Computed values

We ran SevenNet-l3i5 (machine-learned potential) on Al3As2InSb2 [Cmm2, orthorhombic] and found that its enthalpy of formation is -0.27 eV atom⁻¹. We ran SOGGA on Ba3La4N4Se4Sr [P1, triclinic] (remark: doubtful: it includes the strain energy of another functional's geometry) and found that its enthalpy of formation is -1.55 eV atom⁻¹.